compound, case, method, remark, "segregation energy from its most stable form, which pushes one Co off its site into an interstice, in bulk CoSi2 (negative if bound) (most stable site) [eV]"
interstitial B at the coincidence interface of Si-terminated CoSi2(111) with β-Si3N4(0001), "one impurity atom per 0.49 nm², near-coincidence match of 4:1 surface cells, in-plane rotation 0°, misfit accommodated by straining Si3N4 -1.2% and -1.2%", r2SCAN meta-GGA, "not checked against measurements; an idealized interface, with no sites tried inside the Si3N4; it's nearly two separate defects in one place; depends on the coverage, as the cell is narrow", -0.03